DFT results

## amorphous oxide of Ga and Zn in the atomic ratio 5:1, Ga atom (bonded to 4 O at 1.82 to 1.90 Å), defect-free, quenched sample 6
LAK on r²SCAN geometries results
remark: such values missed their lab check; a learned potential made the glass
gallium-71 quadrupolar coupling C_Q: -13.4 MHz

## (111)-oriented TiN with O on every N site of the next growth layer and H attached to one of every three such O atoms, Cl atom (bonded to Ta, and to Ti of the surface) of intact adsorbed TaCl5, coverage 1.08 per nm²
RPBE ΔSCF on r²SCAN+rVV10 geometries results
remark: its lab check passed, but had no case like this; an idealized termination; a bond of the surface opens
Cl 2p3/2 binding energy (referenced to the Fermi level, calibrated to one measured line): 199.52 eV